Compound; Space group; Theory; Calculated electronic band gap [eV]
Na4CoPoO6; P2/c, monoclinic; r²SCAN+U; 1.2
K3PaS8; I-42m; HSE06; 2.6